DFT results

Ca3MnAl3Si2 (P-62m) was studied in r2SCAN, where its mean imaginary dielectric constant ε₂ due to interband transitions at wavelengths of 800 to 2500 nm equals 22. BaIrZnAl2 (P4/mmm) was studied in r2SCAN, where its mean imaginary dielectric constant ε₂ due to interband transitions at wavelengths of 800 to 2500 nm equals 6.1.